First-principles data

formula, space group, case, measured, theory, remark, surface energy [J/m2]
tetragonal Ti₄ON, "I4₁md, #109", (1 0 0) surface plane, -, r2SCAN, -, 2.34
tetragonal HgCd₂, "I4/mmm, #139", (2 1 1) surface plane, -, r2SCAN, -, 0.49
rhombohedral V₃MoO₆, "R3, #146", (011̄2) surface plane, -, r2SCAN, -, 1.41
PbLa3O6, R-3, (11-20) surface, -, r2SCAN, -, 0.84
Ga2Al2GeO8, C2/m, (20-1) surface, -, r2SCAN, -, 1.13
orthorhombic AgCrSnSe₂S₂, "Imm2, #44", (1 2 1) surface plane, -, r2SCAN, -, 0.48
tetragonal AgGa₅S₈, "P4̄2m, #111", (0 0 1) surface plane, -, r2SCAN, may be polar, 0.55
cubic Hf₆Os₇Al₁₆, "Fm3̄m, #225", (1 1 0) surface plane, -, r2SCAN, -, 2.01
AlAsO3, R-3, (0001) surface, -, r2SCAN, -, 0.03
lepidocrocite (FeO2H), Cmcm, (001) surface, "FeO2H (lepidocrocite (γ), Cmcm): mean surface energy = 0.62 J/m² (surface enthalpy, unhydrated surface)", r2SCAN+U, perhaps lowered by a distortion, 0.68
monoclinic Nb₂V₃Si₄, "P2₁/c, #14", (1 0 2̄) surface plane, -, r2SCAN, -, 2.31
monoclinic Cu₂ZnSiSe₂S₂, "C2, #5", (2 1 0) surface plane, -, r2SCAN, -, 0.52